r2SCAN meta-GGA gives interstitial boron at the coincidence-lattice interface between Si-terminated CoSi2(111) and Si-terminated 3C-SiC(111) (1.10 nm² of interface per solute atom, surface cell ratio 9:13, relative rotation 13.9°, residual SiC strain 1.5% / 1.5%) (remark: not checked against measurements; an idealized interface, with no sites tried inside the SiC; includes a transfer of charge that parted faces wouldn't have) a free-surface segregation energy from an interstitial site in bulk CoSi2 (negative if bound) (solute on the SiC fracture surface) of -3.01 eV.
r2SCAN meta-GGA gives interstitial N at the coincidence interface of Si-terminated CoSi2(111) with N-terminated wurtzite AlN(000-1) (1.10 nm² of interface per solute atom, surface cell ratio 9:13, relative rotation 13.9°, residual AlN strain 0.7% / 0.7%) (remark: not checked against measurements; an idealized interface, with no sites tried inside the AlN; the conductor would break within itself first; includes a transfer of charge that parted faces wouldn't have) a free-surface segregation energy from an interstitial site in bulk CoSi2 (negative if bound) (solute on the AlN fracture surface) of -1.73 eV.